Within r²SCAN, an O atom (bonded to 1 In and 2 Ga; 3.62 Å from the defect) at an O vacancy (charge 0; the missing O was bonded to 3 In; nearest metals In at 1.7 Å, In at 1.9 Å, In at 2.0 Å, Zn at 3.1 Å and Zn at 3.4 Å) in amorphous InGaZnO4 of low density (4.75 g/cm³) (remark: such values missed their lab check; a learned potential made the glass) is found to have a ¹⁷O NMR quadrupolar coupling parameter C_Q of 5.52 MHz and a quadrupolar asymmetry parameter η_Q of 0.28.